Simulation summary

Formula; Space group; Functional; Distance to the next valence band [eV]
orthorhombic TlBa2BiS5; Cmc21; r2SCAN+rVV10; 0.30
K2Pb2S3; I213; r2SCAN+rVV10; 0.19
trigonal Rb3YSb2O6; P-3m1; r²SCAN; 0.64
CaMoON2; P1; r²SCAN; 0.10
CuScSnTe3; P21/m; r2SCAN+rVV10; 0.00
tetragonal Fr3PdH5; P4/mbm; r²SCAN; 0.87
K3Pm2DySe6; C2/m; r2SCAN+rVV10; 0.00
C20H14F2N2; P21/c; r2SCAN+rVV10; 0.00
orthorhombic Ca2ZnMoN4; Pmn21; r²SCAN; 0.00
rhombohedral Sc2S3; R-3m; r2SCAN+rVV10; 0.30
monoclinic Na2Ba2B10O17(OH)2; C2; r²SCAN; 0.30
Na2BiCuF8; P-1; r²SCAN; 1.56
triclinic C10H4CuN5O2; P-1; r2SCAN+rVV10; 0.23
monoclinic C8H16N2O2S2; P21/c; r2SCAN+rVV10; 0.00
trigonal CdCl2; P-3m1; r2SCAN+rVV10; 0.00
K3YBi2Se6; C2/m; r2SCAN+rVV10; 0.19
triclinic Rb4HgP2S8; P-1; r2SCAN+rVV10; 0.05
orthorhombic BaCaZr2O6; Imm2; r²SCAN; 0.08
orthorhombic C8H4N2; Pmn21; r2SCAN+rVV10; 0.00
tetragonal SnSiSe4; P-42c; r2SCAN+rVV10; 0.27
monoclinic Na2H2Se; C2/c; r²SCAN; 0.00
trigonal BaCo2P2; P3221; r²SCAN; 0.00
CaIn2F8; C2/m; r²SCAN; 0.00
monoclinic C10H6N4O4; P21/c; r2SCAN+rVV10; 0.00